| crystal | case | functional | remark | core-level Ga 2p binding-energy shift (relative to its element's mean in the defect-free film) [eV] |
|---|---|---|---|---|
| a-InGaZnO4 cooled at a rate of 270 × 10¹² K/s | Ga atom (neighbours O at 1.82, 1.84, 1.87 and 1.94 Å; nearest metal Zn at 3.15 Å), defect-free, quenched sample 7 | HSE06 ΔSCF on r2SCAN geometries | not checked against measurements; a learned potential made the glass | 0.04 |